- In2O3 [Pbcn], +0.5% biaxial strain in the (001) plane: r²SCAN longest In bond length in the first coordination shell 2.314 angstrom, out-of-plane strain ε⊥ for the (001) orientation -0.441 %
- orthorhombic AsIn₃Sb₂ [No. 44], ε_[100] = -1.5%, uniaxial: GGA-PBE longest In bond length in the first coordination shell 2.871 angstrom, mean lateral strain ε_lat 0.394 %
- monoclinic ordered In₀.₄Ga₀.₄Al₀.₂As [No. 8], ε_[001] = +1%, uniaxial: r²SCAN longest In bond length in the first coordination shell 2.643 angstrom, mean lateral strain ε_lat -0.324 %
- orthorhombic ordered In₀.₅Al₀.₅P₀.₅As₀.₅ [No. 25], P = 0.5 GPa: GGA-PBE longest In bond length in the first coordination shell 2.628 angstrom, dilatation ΔV/V -0.768 %
- triclinic AuIn₂Sb₂ [No. 2], under biaxial strain of -1.5% in the (001) plane: GGA-PBEsol longest In bond length in the first coordination shell 3.767 angstrom, out-of-plane strain ε⊥ for the (001) orientation 0.801 %
- monoclinic ordered InP₀.₅As₀.₅ [No. 6], under biaxial strain of +1% in the (001) plane: GGA-PBEsol longest In bond length in the first coordination shell 2.644 angstrom, out-of-plane strain ε⊥ for the (001) orientation -0.635 %
- InGa5Se4S2 [Cm], +2.4% biaxial strain in the (100) plane: PBE+D3(BJ) longest In bond length in the first coordination shell 2.640 angstrom, out-of-plane strain ε⊥ for the (100) orientation -2.835 %
- monoclinic Cu₂InO₄Sc [No. 10], under biaxial strain of +0.5% in the (001) plane: GGA-PBE longest In bond length in the first coordination shell 2.236 angstrom, out-of-plane strain ε⊥ for the (001) orientation -0.303 %
- monoclinic ordered In₀.₇₅Ga₀.₂₅N [No. 6], ε_[010] = -0.8%, uniaxial: GGA-PBEsol longest In bond length in the first coordination shell 2.199 angstrom, mean lateral strain ε_lat 0.243 %
- AuIn2Sn2 [Aea2], +3% biaxial strain in the (001) plane: GGA-PBEsol longest In bond length in the first coordination shell 3.549 angstrom, out-of-plane strain ε⊥ for the (001) orientation -5.135 %
- orthorhombic Bi₃GaIn₂ [No. 21], under biaxial strain of +1.6% in the (100) plane: GGA-PBEsol longest In bond length in the first coordination shell 3.879 angstrom, out-of-plane strain ε⊥ for the (100) orientation -1.186 %
- orthorhombic ordered InCl₀.₅I₀.₅ [No. 38]: rVV10 longest In bond length in the first coordination shell 3.806 angstrom
- orthorhombic As₃Ga₂In [No. 44], ε_[001] = +1.5%, uniaxial: GGA-PBE longest In bond length in the first coordination shell 2.679 angstrom, mean lateral strain ε_lat -0.459 %
- orthorhombic InN₆Sc₄Y [No. 38], under biaxial strain of +2.4% in the (001) plane: r²SCAN longest In bond length in the first coordination shell 2.365 angstrom, out-of-plane strain ε⊥ for the (001) orientation -2.862 %
- monoclinic GaIn₄N₆Sc [No. 12], under biaxial strain of -1.6% in the (001) plane: GGA-PBEsol longest In bond length in the first coordination shell 2.369 angstrom, out-of-plane strain ε⊥ for the (001) orientation 1.585 %
- InGaAsSb [Pmm2], -1.2% biaxial strain in the (100) plane: GGA-PBEsol longest In bond length in the first coordination shell 2.765 angstrom, out-of-plane strain ε⊥ for the (100) orientation 0.846 %
- orthorhombic ordered InP₀.₄As₀.₆ [No. 44], under biaxial strain of +2% in the (010) plane: GGA-PBE longest In bond length in the first coordination shell 2.698 angstrom, out-of-plane strain ε⊥ for the (010) orientation -1.239 %
- AgCuIn2 [Pmm2]: r²SCAN longest In bond length in the first coordination shell 3.406 angstrom
- triclinic AlIn₃N₆Sc₂ [No. 1], P = 5 GPa: GGA-PBE longest In bond length in the first coordination shell 2.195 angstrom, dilatation ΔV/V -3.353 %
- monoclinic ordered InP₀.₇₅As₀.₂₅ [No. 8], under biaxial strain of +1% in the (010) plane: GGA-PBEsol longest In bond length in the first coordination shell 2.643 angstrom, out-of-plane strain ε⊥ for the (010) orientation -0.678 %
- YSc2In3N6 [Cm], +2.4% biaxial strain in the (001) plane: GGA-PBE longest In bond length in the first coordination shell 2.474 angstrom, out-of-plane strain ε⊥ for the (001) orientation -2.128 %
- orthorhombic In₂P₂Pb [No. 63], ε_[100] = -1.6%, uniaxial: GGA-PBEsol longest In bond length in the first coordination shell 3.173 angstrom, mean lateral strain ε_lat 0.227 %
- monoclinic Ag₅In₃O₄ [No. 12], P = 4 GPa: GGA-PBE longest In bond length in the first coordination shell 2.342 angstrom, dilatation ΔV/V -7.908 %
- monoclinic Au₁₀BiIn [No. 5], under biaxial strain of -1% in the (100) plane: GGA-PBEsol longest In bond length in the first coordination shell 2.988 angstrom, out-of-plane strain ε⊥ for the (100) orientation 1.250 %